With r²SCAN+SOC, we obtain for HfTiSi [Fmmm] a mean atomic volume of 17.0 Å3/atom.